Calculated properties

compound & space group & theory & real part of the dielectric constant at a wavelength of 633 nm & ε$_2$ at 633 nm \\
\hline
PdAuGe$_2$ & P2$_1$/m & r²SCAN & -11 & 25 \\